At the PBEsol level, Ba₂AgIn₂ in C2/m, monoclinic shows a bulk modulus K of 33 GPa. According to r2SCAN, the (101̄0) face of Ti₃Co₂Al₃ in P6̄2m, hexagonal (11.6 Å thick film) has a DOS within ~0.2 eV of E_F of 0.745 states/eV per atom. At the HISS level, Sc₃InAl₃N₇ in Cm, monoclinic shows a calculated largest energy gap near the Fermi level of 3.232 eV and a calculated HOMO-LUMO gap of 3.232 eV. At the LDA level, the point defect Li(Mg) in MgYAu₂ in P6₃/mmc, hexagonal (1/8 substitution) (remark: doubtful: it includes the strain energy of another functional's geometry) shows a substitution energy E_sub of 0.32 eV. According to PBEsol, P substituting for Sn in IrSnSe in P21/c (1 in 12) has a calculated largest energy gap near the Fermi level of 0.275 eV and a calculated HOMO-LUMO gap of 0.000 eV. According to PBEsol, the point defect Ni(Pt) in CaLaPt₄ in F4̄3m, cubic (1/16 substitution) has a DOS within ~0.4 eV of E_F of 0.594 states/eV per atom. At the vdW-DF3-opt2 level, the (100) face of YGeS in I4/mmm, tetragonal (5.6 Å thick film) (remark: doubtful) shows a DOS within ~0.2 eV of E_F of 0.432 states/eV per atom. At the r2SCAN level, the point defect Al(As)⁰ in Al₄AsSb₃ in P3m1, trigonal (calculated in a cell of 72 atoms) (remark: doubtful: the moment doesn't fit the electron count, so bands are partly filled on this k-mesh) shows a M_tot per cell of 1.5 Bohr magnetons and a maximum site-projected spin moment of 0.234 Bohr magnetons.